Computed values

tetragonal Al2AsSb (P-4m2), (001)-plane biaxial strain: +3%
functional: LAK
remark: without LO-TO splitting
highest phonon wavenumber at q = 0 (without LO–TO splitting): 344 cm^-1